Calculated properties

Calculations on Pt3Ce [Pm-3m, cubic] with r2SCAN meta-GGA yield an average volume per atom of 17.8 Å³/atom.
Calculations on TlHo3N [Pm-3m, cubic] with r2SCAN meta-GGA yield an average volume per atom of 21.5 Å³/atom.
Calculations on Cd5Te4S [P3m1] with r2SCAN+rVV10 yield an average volume per atom of 32.6 Å³/atom.
With r2SCAN meta-GGA, we obtain for Ag4MgSc3 [Im-3m, cubic] an average volume per atom of 19.5 Å³/atom.
With r2SCAN meta-GGA, we obtain for Ga2Rh2Ba [I4/mmm, tetragonal] (without spin polarization) an average volume per atom of 20.7 Å³/atom.
Calculations on ScTi [P-6m2] with r2SCAN meta-GGA yield an average volume per atom of 20.9 Å³/atom.
Calculations on CdAl4As4S [Cm] with r2SCAN meta-GGA yield an average volume per atom of 23.2 Å³/atom.
With HSE06+D3, we obtain for kesterite copper zinc germanium sulfide [I-4, tetragonal] an average volume per atom of 18.1 Å³/atom.